Calculated properties

an O vacancy near the interface of SiO2 on the polar faces of Al0.25Ga0.75N, 2.7 Å into the amorphous SiO2 from interface 2, the N face, (000-1), of Al0.25Ga0.75N against SiO2, at a site bonded to 2 Si by TASK (remark: one site in one model; one charge is only metastable; includes a wider rearrangement of the stack; not converged with the cell's size; the same calculation in HSE06 missed its lab check) -> energy of the +2/+1 transition level relative to the valence-band edge of Al0.25Ga0.75N 3.90 eV
interfacial N dangling bond backed by three Ga, with F added, in Al2O3/Al0.25Ga0.75N(0001), 1.2 Å into the Al0.25Ga0.75N from its (000-1) nitrogen-face interface with Al2O3 (interface 2) by HSE (remark: one site in one model; a lower structure may be missing; the passivant doesn't stay bonded at the defect; the defect moves or rebonds away from this site; its depth differs with its charge; this method missed its lab check) -> energy of the 0/-1 transition level relative to the valence-band edge of Al0.25Ga0.75N 1.26 eV, energy of the -1/-2 transition level relative to the valence-band edge of Al0.25Ga0.75N 1.94 eV
Ga vacancy with added 2 H near the interface of Si3N4 on the polar faces of Al0.25Ga0.75N, depth 3.2 Å in Al0.25Ga0.75N from interface 1 between metal-polar (0001) Al0.25Ga0.75N and Si3N4 by r²SCAN (remark: one site in one model; the same calculation in HSE06 missed its lab check) -> energy of the 0/-1 transition level relative to the valence-band edge of Al0.25Ga0.75N 1.00 eV